Simulation summary

A Ba-on-Sc substitution (BaSc) in ScAl7N8 (Cm, #8) (ordered alloy) was studied in DFT (r2SCAN), where its nearest-neighbour distance d_NN of Ba (neighbour: N), charge +2 equals 2.35 Å, its off-centre displacement of the Ba atom at charge +2 equals 0.05 Å, its nearest-neighbour distance d_NN of Ba (neighbour: N), charge +1 equals 2.34 Å, its off-centre displacement of the Ba atom at charge +1 equals 0.23 Å, its nearest-neighbour distance d_NN of Ba (neighbour: N), charge 0 equals 2.32 Å and its off-centre displacement of the Ba atom at charge 0 equals 0.24 Å.